DFT results

DD-r²SCANH predicts that Co substituting for P in Mg2PN3 (Cmc21) (25% Co) has a theoretical gap between the highest occupied and lowest unoccupied levels of 3.191 eV.